Calculations on the conversion of surface-bound Zn(C$_{2}$H$_{5}$)$_{2}$F and WF$_{5}$ into surface-bound W(C$_{2}$H$_{5}$)F$_{5}$ and Zn(C$_{2}$H$_{5}$)F on W(110) with rev-vdW-DF2 (remark: a reactant or product has no intact minimum; further bonds break past the saddle) yield a transition-state Zn–C bond length for the bond being broken of 2.46 angstrom, a r(C···W) of the newly forming bond in the transition structure of 2.62 angstrom, a magnitude of the imaginary vibrational wavenumber at the saddle point, slab kept rigid of 341 cm-1, a q$_{Bader}$(ads) at the TS of -2.08 e and a zero-point energy correction to the forward activation energy of -0.01 eV.